Computed values

Compound & Case & Functional & Kinetic energy of the Br along the normal (at 17.28 fs) [eV] & Kinetic energy of the Br along the normal (at 38.39 fs) [eV] & Kinetic energy of the Br along the normal (at 64.73 fs) [eV] & Kinetic energy of the Br along the normal (at 98.61 fs) [eV] & Kinetic energy of the Br along the normal (at 134.61 fs) [eV] \\
\hline
initially bare Ge(100), with buckled dimers (p(2×2)), then modified (added Br: 6.3 per nm²) & recoil ejection of Br from the surface, kick along the outward normal to the Br atom, which has 1 Br-Ge bond to the surface and is outermost, 1.28 nm² cell at 0 K, one trajectory after a recoil of 3.941 eV & r2SCAN molecular dynamics & 3.19 & 2.12 & 1.26 & 0.74 & 0.54 \\